PBEsol with a finer k-mesh on r2SCAN+rVV10 geometries predicts that a shorted capacitor of polar (Pca21) Hf0.5Zr0.5O2 (001) between W(110) electrodes (8 cation planes thick, ordered alloy, bcc W strained to fit the film, abrupt single-domain model, polarization counted from cubic fluorite, with 1/2 O added and 1/2 H added for each outermost cation at its top interface, at the top electrode) (remark: the same calculation in r2SCAN+rVV10 missed its lab check; includes any change in the interface's bonding) has a change in the electron barrier on polarization switching (pointing away from the electrode minus toward it) of 0.02 eV.
spin-polarized r2SCAN+rVV10 on geometries relaxed without spin predicts that a shorted TiN/PbTiO3/TiN ferroelectric capacitor (tetragonal P4mm film, all layers (001)-oriented) (17 cation planes thick, ending in PbO, rock-salt TiN strained to fit the film, abrupt single-domain model) (remark: the same calculation in r2SCAN+rVV10 missed its lab check; the electrode is strained by up to 8.1%; carriers spilled into the film in r2SCAN+rVV10, so barriers and fields reflect a pinned band edge, not the interface; includes any change in the interface's bonding) has a change in the electron barrier on polarization switching (pointing away from the electrode minus toward it) of -0.06 eV.
LDA on r2SCAN+rVV10 geometries gives a shorted capacitor of tetragonal (P4mm) PbTiO3 (001) between Pt(001) electrodes (17 cation planes thick, ending in PbO, at -1% biaxial strain, fcc Pt strained to fit the film, abrupt single-domain model) (remark: the same calculation in r2SCAN+rVV10 missed its lab check; includes any change in the interface's bonding) a change in the electron barrier on polarization switching (pointing away from the electrode minus toward it) of 0.41 eV.
r2SCAN+rVV10 gives a wurtzite Ga0.67Sc0.33N(0001) capacitor with Ti(0001) electrodes under short-circuit boundary conditions (monodomain film with 8 cation planes, chemically ordered with the minority cation in zigzag chains, lattice mismatch taken up by straining the hcp Ti) (remark: this method missed its lab check; an electrode reconstructed; an interface reacted; includes any change in the interface's bonding) a change in the electron barrier on polarization switching (pointing away from the electrode minus toward it) of -0.60 eV, a change in the electron barrier on polarization switching (pointing away from the electrode minus toward it, scaled to a thick film) of -0.58 eV and an effective screening length of -0.022 Å.
r2SCAN+rVV10 gives a shorted capacitor of wurtzite Al0.67Sc0.33N (0001) between B-ended ZrB2(0001) electrodes (8 cation planes thick, ordered alloy with zigzag chains of the rarer cation, AlB2-type ZrB2 strained to fit the film, abrupt single-domain model) (remark: this method missed its lab check; includes any change in the interface's bonding) a change in the electron barrier on polarization switching (pointing away from the electrode minus toward it) of -1.10 eV, a change in the electron barrier on polarization switching (pointing away from the electrode minus toward it, scaled to a thick film) of -1.01 eV and an effective screening length of -0.042 Å.
TASK on r2SCAN+rVV10 geometries gives a shorted capacitor of tetragonal (P4mm) BaTiO3 (001) between Pd(001) electrodes (17 cation planes thick, ending in TiO2, fcc Pd strained to fit the film, abrupt single-domain model) (remark: the same calculation in r2SCAN+rVV10 missed its lab check; carriers spilled into the film in r2SCAN+rVV10, so barriers and fields reflect a pinned band edge, not the interface; includes any change in the interface's bonding) a change in the electron barrier on polarization switching (pointing away from the electrode minus toward it) of 0.78 eV.
LDA on r2SCAN+rVV10 geometries predicts that a shorted capacitor of wurtzite Al0.67Sc0.33N (0001) between Ta(110) electrodes (8 cation planes thick, ordered alloy with zigzag chains of the rarer cation, bcc Ta strained to fit the film, single domain) (remark: the same calculation in r2SCAN+rVV10 missed its lab check; the electrode is strained by up to 5.2%; an interface reacted; includes any change in the interface's bonding) has a change in the electron barrier on polarization switching (pointing away from the electrode minus toward it) of -0.06 eV.
spin-polarized r2SCAN+rVV10 on geometries relaxed without spin predicts that a shorted TiC/KNbO3/TiC ferroelectric capacitor (tetragonal P4mm film, all layers (001)-oriented) (16 cation planes thick, ending in NbO2 below and KO above, rock-salt TiC strained to fit the film, abrupt single-domain model, at the top electrode) (remark: the same calculation in r2SCAN+rVV10 missed its lab check; the electrode is strained by up to 8.1%; sensitive to the k-mesh; carriers spilled into the film in r2SCAN+rVV10, so barriers and fields reflect a pinned band edge, not the interface; includes any change in the interface's bonding) has a change in the electron barrier on polarization switching (pointing away from the electrode minus toward it) of 0.72 eV.
PBEsol with a finer k-mesh on r2SCAN+rVV10 geometries predicts that the short-circuited Mo(110)/Pca2_1-Hf0.5Zr0.5O2(001)/Mo(110) heterostructure (8 cation planes thick, ordered alloy, bcc Mo strained to fit the film, abrupt single-domain model, polarization counted from cubic fluorite, with 1/2 O removed and 1/2 N added for each outermost cation at its top interface, at the top electrode) (remark: the same calculation in r2SCAN+rVV10 missed its lab check; includes any change in the interface's bonding) has a change in the electron barrier on polarization switching (pointing away from the electrode minus toward it) of 0.11 eV.
LDA on r2SCAN+rVV10 geometries gives a shorted capacitor of wurtzite AlN (0001) between Si-ended CoSi2(001) electrodes (8 cation planes thick, fluorite-type CoSi2 strained to fit the film, abrupt single-domain model) (remark: the same calculation in r2SCAN+rVV10 missed its lab check; an electrode reconstructed; includes any change in the interface's bonding) a change in the electron barrier on polarization switching (pointing away from the electrode minus toward it) of -1.05 eV.
PBEsol with a finer k-mesh on r2SCAN+rVV10 geometries gives a shorted capacitor of polar (Pca21) Hf0.5Zr0.5O2 (111) between Ru(0001) electrodes (6 cation planes thick, ordered alloy, hcp Ru strained to fit the film, abrupt single-domain model, polarization counted from cubic fluorite, with Al in place of all the outermost cations and 1/2 O removed for each outermost cation at its top interface, at the top electrode) (remark: the same calculation in r2SCAN+rVV10 missed its lab check; includes any change in the interface's bonding) a change in the electron barrier on polarization switching (pointing away from the electrode minus toward it) of 0.12 eV.
PBEsol with a finer k-mesh on r2SCAN+rVV10 geometries predicts that a shorted capacitor of polar (Pca21) Hf0.5Zr0.5O2 (001) between Si-ended CoSi2(001) electrodes (12 cation planes thick, ordered alloy, fluorite-type CoSi2 strained to fit the film, abrupt single-domain model, polarization counted from cubic fluorite) (remark: the same calculation in r2SCAN+rVV10 missed its lab check; the electrode is strained by up to 5.1%; includes any change in the interface's bonding) has a change in the electron barrier on polarization switching (pointing away from the electrode minus toward it) of 0.00 eV.